the aqueous conversion of [B(HPO4)(OH)2]⁻ (trigonal planar, singlet, ligand bound by 1 phosphoryl O, protonated at phosphoryl O) to [B(HPO4)(OH)2(H2O)]⁻ (tetrahedral, singlet, ligand bound by 1 phosphoryl O, protonated at phosphoryl O), balanced by liquid water; ligand, in any protonation state: phosphate
functional: ωB97M-V/SMD//B3LYP-D4 with no outer waters
remark: not checked against measurements
standard Gibbs energy change at 25 °C: 32.3 kJ/mol

an adlayer of NH2 on Si-terminated NbSi2(10-12), 1.53 nm² cell
functional: optB88-vdW//rev-vdW-DF2
remark: not checked against measurements; the surface itself rearranges; at best metastable in rev-vdW-DF2; may be far too high, as forms that rebuild the surface were set aside
mean formation energy per adsorbate (14.3 per nm², against NH3(g) and H2(g)): -0.39 eV

α-cristobalite SiO2(101) with 4.9 single silanols per nm², reaction O-H* + BBr3 → O-BBr2* + HBr (first ligand exchange), 1.63 nm² cell
functional: HSE06-D3(BJ)//r²SCAN+rVV10
remark: r2SCAN+rVV10 missed its lab check on barriers
activation barrier (from the adsorbed state): 0.36 eV
transition-state energy (relative to the separated reactants): -0.56 eV
reverse barrier (from the adsorbed products): 0.68 eV
overall barrier (largest rise from any state to a later one, desorption included): 0.45 eV

antipolar o-Hf0.5Zr0.5O2 (Pbca) with 3.12% Mg cation substitution compensated by 1.56% vacancies on the O sublattice, clamped to the polar phase's (001) plane at +2% biaxial strain, in its own lowest orientation, one quasi-random Zr16Hf15MgO63 cell
functional: r²SCAN+rVV10
effective coordination number of O: 3.4
mean bond length of O: 2.148 Å

reaction CH3C(CH2)C(CH3)CH3* → dmbd* + H* on Ru/Si-terminated CsCl-type RuSi(110), dmbd: 2,3-dimethylbutadiene
functional: optB88-vdW//rev-vdW-DF2
remark: not checked against measurements
reaction energy (each species adsorbed separately): 0.04 eV

gas-phase ion-pair formation e⁻ + Ir(allyl)(CO) → Ir(CO)⁻ + allyl⁺ + e⁻
functional: r²SCAN-D4//ωB97X-D3(BJ)
remark: not checked against measurements
thermochemical threshold energy at 0 K: 9.91 eV

ZrTe3 (space group P21/m), r2SCAN structure, axes b < a < c
functional: LAK + Boltzmann transport with a constant mean free path
remark: the same calculation in r2SCAN missed its lab check; without dispersion, so weakly bound layers or chains may lie too far apart; so anisotropic that a polycrystal's value can lie far from the mean; numerically unsure, as it hardly conducts in one direction
apparent carrier density from the size of the mean Hall coefficient at 295 K: 0.194 ×10²² cm⁻³

F⁻ loss from gaseous ZrF4(thf) upon electron attachment to leave ZrF3(thf), thf: tetrahydrofuran
functional: ωB97M-V//ωB97X-D3(BJ)
remark: not checked against measurements
thermochemical threshold energy at 0 K: 3.44 eV

H3O⁺-assisted Ga–As bond oxidation by H2O2 in aqueous solution for the Ga(OH)2(H2O)-AsH2 cluster model of GaAs, 3 further explicit waters, etchant at 1 mol/L, its parts already together, multistep oxidation
functional: ωB97M-V/SMD//B3LYP-D4
remark: this method missed its lab check; includes the metal's uptake of water; the metal may hold too few waters
electronic energy of the reactant complex relative to the separated reactants: -109.5 kJ/mol
electronic energy of the first intermediate relative to the separated reactants (with the bond whole and no new group other than water on the metal after the oxidant has split): -346.2 kJ/mol
electronic energy of the second transition state relative to the separated reactants (2 H transfers): -334.0 kJ/mol
electronic energy of the second intermediate relative to the separated reactants (with the bond whole and no new group other than water on the metal after the oxidant has split): -386.4 kJ/mol
electronic energy of the third transition state relative to the separated reactants (Ga-As breaks): -364.0 kJ/mol
electronic energy of the product complex relative to the separated reactants: -411.5 kJ/mol

zinc-blende carborundum, Fe replacing C
functional: hybrid DFT (HSE06)
remark: this method missed its lab check on levels
zero phonon line (hole capture at charge +1): 1.16 eV
relaxation energy (hole capture at charge +1): 0.51 eV
mean phonon energy (hole capture at charge +1): 64 meV
lower bound on the Huang Rhys factor (hole capture at charge +1): 7.9
classical barrier to nonradiative capture (hole capture at charge +1): 0.21 eV
emission peak if radiative (hole capture at charge +1): 0.65 eV

Mo(110) (clean surface), reaction MoO2Cl2 → MoO2Cl* + Cl* at a full inhibitor layer of acetic acid (bound by AcOH → C2H3O* + O* + ½ H2; 3.9 per nm²), less one molecule per cell,, 1.54 nm² cell
functional: optB88-vdW//r²SCAN+rVV10
remark: not checked against measurements
transition-state energy (relative to the separated reactants): -1.97 eV
activation barrier (from the adsorbed state): 0.33 eV
reaction energy (from the separated reactants to the adsorbed products): -2.92 eV

orthorhombic Hf0.5Zr0.5O2(100) on amorphous SiO2, O atom (bonded to 3 Si at 1.75 to 1.82 Å; 4.5 Å from the defect's centre; 5.1 Å into the amorphous SiO2 from the interface) at an O vacancy (charge +2; 3.3 Å into the amorphous SiO2 from the interface) in a stack
functional: PBEsol ΔSCF on HSE06 geometries
remark: atoms' shifts narrowly missed their lab check; one small model of the interface; the alloy is an ordered stand-in; includes this model's interface dipole
core-level O 1s binding-energy shift (relative to the mean line inside the orthorhombic Hf0.5Zr0.5O2 without the defect): 4.81 eV
initial-state part of the O 1s shift (relative to the mean line inside the orthorhombic Hf0.5Zr0.5O2 without the defect): 3.43 eV
final-state (screening) part of the O 1s shift (relative to the mean line inside the orthorhombic Hf0.5Zr0.5O2 without the defect): 1.38 eV

the gas-phase ion-pair formation e⁻ + Al(iPr)Cl2 → AlCl2⁻ + iPr⁺ + e⁻
functional: CCSD(T)//ωB97X-D3(BJ)
remark: not checked against measurements
thermochemical threshold energy at 0 K: 8.23 eV

InGaZnO4 (amorphous, quench rate = 270 K/ps), O atom (bonded to 2 In and 1 Zn; 3.99 Å from the defect) at interstitial H (charge -1; as H on metal; nearest metals In at 1.9 Å, In at 1.9 Å, Zn at 2.9 Å, Ga at 3.1 Å and Zn at 3.7 Å)
functional: DFT (r2SCAN)
remark: not checked against measurements; a learned potential made the glass; usually not the lowest form at this charge; without the cell's charged background, about 0.2 eV higher per unit of positive charge; with the core hole its sign may differ
initial-state O 1s binding-energy shift (relative to its element's mean in the defect-free film): -0.30 eV
initial-state O 1s binding-energy shift (relative to the same atom without the defect): 0.11 eV

the gas-phase reaction IrCl3 + H2 → IrHCl2 + HCl
functional: transition-state theory on r²SCAN-D4//ωB97M-V
remark: not checked against measurements; oxidative addition wasn't searched
log10 of the rate per molecule in s⁻¹ under 100 Pa of the co-reactant (200 °C): 2.0
log10 of the rate per molecule in s⁻¹ under 100 Pa of the co-reactant (300 °C): 2.5
log10 of the rate per molecule in s⁻¹ under 100 Pa of the co-reactant (400 °C): 2.8

180° ferroelectric domain wall parallel to (100) in the polar orthorhombic (Pca2_1) phase of ZrO2, with the tetragonal pattern kept and the polar layers in register, strained across the polar axis by 0% along a and +1.5% along b
functional: HSE06 on r²SCAN+rVV10 geometries
remark: not checked against measurements
wall energy: 138 mJ/m²
barrier for the whole wall to move one step (with oxygen staying in its cation tetrahedron): 79.7 mJ/m²

first transition state in the aqueous cleavage of the Si-O bond of Si(OH)3-OSiH3 (a cluster model of SiO2) by acetic acid, 3 further explicit waters, etchant at 1 mol/L, associative path; at this point: Si-O forms
functional: B3LYP-D4/C-PCM
Si-O distance (bond to the leaving group): 1.698 Å
magnitude of the imaginary frequency: 115 cm-1
Si-O distance (forming bond): 2.260 Å
angle between the forming bond and the bond to the leaving group: 175 degrees

the reaction Co(CH3C(O)CHC(CH2)O)(acac)* → Co(acac)* + CH3C(O)CHC(CH2)O* on Co/Si-terminated CoSi(100), acac: acetylacetonate
functional: harmonic transition-state theory on optB88-vdW//rev-vdW-DF2
remark: the same calculation in rev-vdW-DF2 missed its lab check on barriers; DFT didn't follow the whole path
log10 of the forward rate constant in s⁻¹ (200 °C): 3.0
log10 of the forward rate constant in s⁻¹ (300 °C): 4.9
log10 of the forward rate constant in s⁻¹ (400 °C): 6.2
log10 of the backward rate constant in s⁻¹ (300 °C, per site at unit coverages): -1.9

amorphous In-Ga-Zn-O (In:Ga:Zn = 3:1:2), O atom (bonded to 2 In, 1 Ga and 1 Zn; to 2 In and 1 Ga without the defect; 4.00 Å from the defect) at interstitial H (charge -1; as H on metal; nearest metals In at 1.8 Å, In at 2.1 Å, Zn at 2.6 Å, Ga at 3.1 Å and In at 3.2 Å)
functional: DFT (r2SCAN)
remark: not checked against measurements; a learned potential made the glass; usually not the lowest form at this charge; without the cell's charged background, about 0.2 eV higher per unit of positive charge; with the core hole its sign may differ
initial-state O 1s binding-energy shift (relative to its element's mean in the defect-free film): 0.15 eV
initial-state O 1s binding-energy shift (relative to the same atom without the defect): 0.10 eV

Si2Cl6* decomposition to 2 SiCl3* over silicon-terminated TiSi(210) (axis convention b < c < a)
functional: harmonic transition-state theory on optB88-vdW//rev-vdW-DF2
remark: the same calculation in rev-vdW-DF2 missed its lab check on barriers; DFT didn't follow the whole path
log10 of the forward rate constant in s⁻¹ (200 °C): 8.8
log10 of the forward rate constant in s⁻¹ (300 °C): 9.5
log10 of the forward rate constant in s⁻¹ (400 °C): 10.0
log10 of the backward rate constant in s⁻¹ (300 °C, per site at unit coverages): -9.5
log10 of the reaction probability per collision from the gas (300 °C): 0.0

free pair of neutral aluminum and zinc atoms, lowest electronic state found, head-on collision, by centre-of-mass energy
functional: scalar-relativistic r²SCAN
remark: not checked against measurements
distance of closest approach (at 1 eV): 1.951 Å
distance of closest approach (at 3 eV): 1.756 Å
distance of closest approach (at 10 eV): 1.456 Å
distance of closest approach (at 30 eV): 1.162 Å
distance of closest approach (at 100 eV): 0.890 Å
distance of closest approach (at 300 eV): 0.679 Å

fluorinated rutile GeO2(110), with 5.6 terminal F and 5.6 bridging F per nm², band of the Ge-F stretch of F bonded to Ge (6 modes per cell), 1.1 nm² cell
functional: rev-vdW-DF2
remark: not checked against measurements
infrared intensity (per cell, field normal to the surface): 180 km/mol

aqueous cleavage of the Si-Sb bond of SiH2(OH)-SbH2 (a cluster model of antimony-doped silicon) by HF2⁻, 3 further explicit waters, etchant at 1 mol/L, associative path
functional: ωB97M-V/C-PCM//B3LYP-D4
remark: this method missed its lab check
Gibbs energy of the reactant complex relative to the separated reactants (25 °C): 21.3 kJ/mol
Gibbs energy of the first intermediate relative to the separated reactants (adduct, 25 °C): 27.3 kJ/mol
Gibbs energy of the second intermediate relative to the separated reactants (with the bond broken and a new group on the center, 25 °C): 3.4 kJ/mol
Gibbs energy of the third transition state relative to the separated reactants (H transfer, 25 °C): 20.2 kJ/mol
Gibbs energy of the product complex relative to the separated reactants (25 °C): -76.7 kJ/mol

gaseous SnH(SiH3), name: hydrido(silyl)tin
functional: binary-encounter-Bethe (BEB) theory on Hartree-Fock orbitals with an ωB97M-V threshold
remark: not checked against measurements
total electron-impact ionization cross section at 70 eV: 9.63 Å²
total electron-impact ionization cross section at 100 eV: 8.66 Å²
total electron-impact ionization cross section at 200 eV: 6.15 Å²
total electron-impact ionization cross section at 500 eV: 3.31 Å²
total electron-impact ionization cross section at 1000 eV: 1.94 Å²